Q: What does HISS give for AsSe2S3F (P1)?
A: The theoretical minimum vertical band gap is 2.208 eV.